compound	space group	system	functional	result
delta′-NbN	-	ε_[1$\bar{1}$00] = -0.75%, uniaxial	DFT (PBEsol)	wavenumber of the lowest-lying optical phonon at the Brillouin zone centre (negative if imaginary) 177.8 cm^-1
ordered Sn$_{0.125}$Si$_{0.875}$	Pmm2, #25	at 0.5 GPa	PET-OMat-S (machine-learned potential)	Tr(κ$_{L}$)/3 at 300 K 38.14 W m-1 K-1; directionally averaged lattice thermal conductivity at 300 K without isotope scattering 40.96 W m-1 K-1